crystal  space group  functional  remark  result
thulium oxysulfide  P-3m1  HSE06  -  electronic contribution to the dielectric constant 4.55; refractive index n 2.13; Δn 0.014; electronic zero-frequency reflectivity R(0) 0.131; electronic polarizability volume 10.0 Å³ per formula unit
BaSrGeS4  P21/m  r²SCAN and r²SCAN+rVV10  has imaginary modes  electronic contribution to the dielectric constant 4.63; refractive index n 2.15; Δn 0.032; electronic zero-frequency reflectivity R(0) 0.133; electronic polarizability volume 24.0 Å³ per formula unit; frequency of the highest polar LO mode 439 cm^-1
SnP3O9  P312  r²SCAN  -  electronic contribution to the dielectric constant 2.41; lattice contribution to the static dielectric constant 4.89; refractive index n 1.55; Δn 0.059; electronic zero-frequency reflectivity R(0) 0.047; electronic polarizability volume 16.2 Å³ per formula unit
lithium calcium orthosilicate  I-42m  HSE06  -  electronic contribution to the dielectric constant 2.82; refractive index n 1.68; Δn 0.020; electronic zero-frequency reflectivity R(0) 0.064; electronic polarizability volume 7.36 Å³ per formula unit